Computed values

Task: estimate the r²SCAN+D3(BJ) result for an arsenic-for-selenium substitution (site 1 of 2) in HfSeS (P-3m1, no. 164) (1 in 16) (remark: doubtful).
Answer: net spin magnetization integrated over the cell 0.499 Bohr magnetons and largest atomic spin magnetic moment 0.115 Bohr magnetons

Task: estimate the DFT (LDA) result for a neutral tin vacancy defect in SnSi3C4 (P3m1, no. 156) (32-atom cell) (remark: doubtful: the moment doesn't fit the electron count, so bands are partly filled on this k-mesh).
Answer: net spin magnetization integrated over the cell 0.792 Bohr magnetons and largest atomic spin magnetic moment 0.187 Bohr magnetons

Task: estimate the DFT-PBEsol result for a neutral germanium vacancy defect in ZnMgGeO4 (I212121, no. 24) (28-atom cell).
Answer: net spin magnetization integrated over the cell 4 Bohr magnetons and largest atomic spin magnetic moment 0.706 Bohr magnetons

Task: estimate the vdW-DF-cx result for a neutral interstitial hydrogen atom in 2H-tungsten(IV) selenide (under +0.8% of biaxial strain in the (0001) plane, 24-atom cell) (remark: doubtful).
Answer: net spin magnetization integrated over the cell 0.000 Bohr magnetons and largest atomic spin magnetic moment 0.000 Bohr magnetons

Task: estimate the PBE+D3(BJ) result for the neutral magnesium self-interstitial in h-magnesia (32-atom cell) (remark: doubtful).
Answer: net spin magnetization integrated over the cell 0.286 Bohr magnetons and largest atomic spin magnetic moment 0.034 Bohr magnetons

Q: What does DFT-PBEsol give for a manganese-for-cadmium substitution in zinc-blende cadmium(II) selenide (F-43m, no. 216) (1 in 16) (remark: doubtful)?
A: The net spin magnetization integrated over the cell is 5.002 Bohr magnetons.

Task: estimate the DFT-r2SCAN result for a phosphorus-for-oxygen substitution (site 1 of 9) in YLa5O9 (Cm, no. 8) (1 in 18).
Answer: net spin magnetization integrated over the cell 1 Bohr magnetons and largest atomic spin magnetic moment 0.470 Bohr magnetons

Task: estimate the DFT-PBE result for a fluorine-for-oxygen substitution in manganese monoxide (R-3m, no. 166) (1 in 14) (remark: doubtful).
Answer: net spin magnetization integrated over the cell 0.001 Bohr magnetons and largest atomic spin magnetic moment 4.006 Bohr magnetons

Task: estimate the DFT-r2SCAN result for a bismuth-for-sulfur substitution in AuKS (Cmcm, no. 63) (1 in 8).
Answer: net spin magnetization integrated over the cell 1 Bohr magnetons and largest atomic spin magnetic moment 0.203 Bohr magnetons

Task: estimate the DFT (LDA) result for a nitrogen-for-oxygen substitution (next to 2 Ta) in TaK2SbO6 (P4/mmm, no. 123) (16.7% N).
Answer: net spin magnetization integrated over the cell 0.998 Bohr magnetons and largest atomic spin magnetic moment 0.282 Bohr magnetons

Task: estimate the DFT (LDA) result for a neutral gallium vacancy defect (site 4 of 4) in Ga4TeSe3 (P3m1, no. 156) (32-atom cell) (remark: doubtful).
Answer: net spin magnetization integrated over the cell 0.222 Bohr magnetons and largest atomic spin magnetic moment 0.058 Bohr magnetons

Q: What does PBE+U give for a neutral strontium vacancy defect in TiZrSr2O6 (I4/m, no. 87) (40-atom cell) (remark: doubtful: the moment doesn't fit the electron count, so bands are partly filled on this k-mesh)?
A: The net spin magnetization integrated over the cell is 0.504 Bohr magnetons and the largest atomic spin magnetic moment is 0.038 Bohr magnetons.

Task: estimate the DFT-PBE result for a neutral zinc vacancy defect in gahnite (zinc aluminate) (28-atom cell).
Answer: net spin magnetization integrated over the cell 2 Bohr magnetons and largest atomic spin magnetic moment 0.361 Bohr magnetons

Task: estimate the r²SCAN+D4 result for a neutral indium vacancy defect in GaAl2InO6 (R3, no. 146) (40-atom cell).
Answer: net spin magnetization integrated over the cell 3 Bohr magnetons and largest atomic spin magnetic moment 0.611 Bohr magnetons

Q: What does DFT-PBEsol give for a silicon-for-boron substitution in K3B2Ta3O12 (P-62m, no. 189) (1 in 4) (remark: doubtful)?
A: The net spin magnetization integrated over the cell is 0.418 Bohr magnetons and the largest atomic spin magnetic moment is 0.024 Bohr magnetons.

Q: What does DFT-PBE give for an arsenic-for-selenium substitution in Ca2SeTe (R-3m, no. 166) (1 in 7) (remark: doubtful: the moment doesn't fit the electron count, so bands are partly filled on this k-mesh)?
A: The net spin magnetization integrated over the cell is 0.775 Bohr magnetons and the largest atomic spin magnetic moment is 0.170 Bohr magnetons.

Q: What does DFT-PBE give for a neutral In vacancy in InGaZnO4 (R3m) (28-atom cell)?
A: The net spin magnetization integrated over the cell is 3.001 Bohr magnetons and the largest atomic spin magnetic moment is 0.422 Bohr magnetons.

Q: What does DFT-PBEsol give for a neutral nitrogen vacancy defect (site 2 of 2) in beta-trisilicon tetranitride (P63/m, no. 176) (28-atom cell) (remark: doubtful)?
A: The net spin magnetization integrated over the cell is 0.219 Bohr magnetons and the largest atomic spin magnetic moment is 0.032 Bohr magnetons.

Task: estimate the DFT-PBE result for a neutral rubidium vacancy defect in RbO3Cl (R3m, no. 160) (35-atom cell).
Answer: net spin magnetization integrated over the cell 1 Bohr magnetons and largest atomic spin magnetic moment 0.040 Bohr magnetons

Task: estimate the PBE+D3(BJ) result for a neutral arsenic vacancy defect (site 1 of 6) in AlIn2As3 (P3m1, no. 156) (48-atom cell) (remark: doubtful: the moment doesn't fit the electron count, so bands are partly filled on this k-mesh).
Answer: net spin magnetization integrated over the cell 0.778 Bohr magnetons and largest atomic spin magnetic moment 0.040 Bohr magnetons

Task: estimate the DFT-PBE result for a nitrogen-for-oxygen substitution (site 6 of 8) in TiZrHf2O8 (Pmm2, no. 25) (6.25% N).
Answer: net spin magnetization integrated over the cell 0.999 Bohr magnetons and largest atomic spin magnetic moment 0.496 Bohr magnetons

Q: What does DFT-PBE give for a copper-for-magnesium substitution in Zn3Mg2O5 (Imm2, no. 44) (1 in 6)?
A: The net spin magnetization integrated over the cell is 1 Bohr magnetons and the largest atomic spin magnetic moment is 0.567 Bohr magnetons.

Q: What does DFT-PBE give for the neutral germanium self-interstitial in Ge5Si (R3, no. 146) (24-atom cell) (remark: doubtful: the moment doesn't fit the electron count, so bands are partly filled on this k-mesh)?
A: The net spin magnetization integrated over the cell is 0.696 Bohr magnetons and the largest atomic spin magnetic moment is 0.056 Bohr magnetons.

Task: estimate the DFT-PBE result for an arsenic-for-tellurium substitution in Ga2S2Te (I41md, no. 109) (12.5% As).
Answer: net spin magnetization integrated over the cell 1 Bohr magnetons and largest atomic spin magnetic moment 0.352 Bohr magnetons